Mn2PtAl3 (#47), ↑↑↓↓ by PBEsol -> net magnetization 0.00 Bohr magnetons per atom
Hf2CoIn (#123), spin-polarized, FM by LDA -> net magnetization 0.14 Bohr magnetons per atom
Y5CoPd4 (P4/mmm), on the lattice of Y5CoAg4 by HSE06 -> net magnetization 0.08 Bohr magnetons per atom
C15 UIr2 by mBEEF -> net magnetization 0.51 Bohr magnetons per atom
VS2 (vanadium(IV) sulfide) (#205) by r2SCAN+D3(BJ) -> net magnetization 1.00 Bohr magnetons per atom
Ca2Co3PdGe2P2 (C2) by LDA -> net magnetization 0.15 Bohr magnetons per atom
Cs2NaTiCl6 (#225), at 6 gigapascals by LDA -> net magnetization 0.10 Bohr magnetons per atom
UGeSe (#139) by LDA -> net magnetization 0.57 Bohr magnetons per atom